Within DFT-PBEsol, Ag2GaAlO4 [P-3m1] is found to have a CBM effective mass of 0.40 m0.
MoW3Te8 [Pm] (-3.6% uniaxial strain along [100]) was studied in optB88-vdW, where its calculated bandgap energy equals 0.0 eV.
Within GFN1-xTB (tight binding), W4S5Se3 [P3m1] (-0.5% biaxial strain in the (0001) plane) is found to have a CBM effective mass of 0.60 m0.
Within DFT-PBE, wurtzite indium antimonide [P63mc] (-1.6% biaxial strain in the (0001) plane) is found to have a lowest optical phonon frequency at Γ (imaginary shown as negative) of 28.08 cm^-1.